DFT results

[r²SCAN+rVV10] hydrogen-terminated silicon (111) with one Si-H bond per top-layer atom, etch step (*Si)SiCl3 + H2O(g) → *SiH + SiCl3(OH)(g) (H2O breaking the last Si-Si back bond), in-plane cell area of 1.15 nm² (remark: not checked against measurements): energy of adsorption before reaction (negative = favourable) = -0.21 eV, reaction energy from separated reactants to separated products = -0.67 eV, ΔE_rxn from isolated reactants to adsorbed products (before desorption) = -0.96 eV, desorption energy of the gas-phase product = 0.29 eV
[rev-vdW-DF2//r²SCAN+rVV10] hydroxylated (101) face of α-cristobalite (SiO2) bearing 4.9 Q³ silanols per nm², etch step (*O)2GeF2 + HCl(g) → (*O)GeClF2 + *OH (HCl breaking the Ge-O back bond; once the site has reacted with 1 HF; Ge in place of the reacting Si atom), in-plane cell area of 1.63 nm² (remark: not checked against measurements): energy of adsorption before reaction (negative = favourable) = -0.39 eV, product energy relative to the separated reactants = -0.49 eV
[r²SCAN+rVV10] clean Ge(001)-(2×1), reaction GeH4(g) → GeH3* + H* (dissociative adsorption; GeH3 goes to the Ge atom and H to the Si atom) at the two atoms of one dimer (bare Ge and bare Si), surface supercell of 2.56 nm² (remark: not checked against measurements): ΔE_ads before reaction (negative if bound) = -0.45 eV, reaction energy from separated reactants to product = -1.98 eV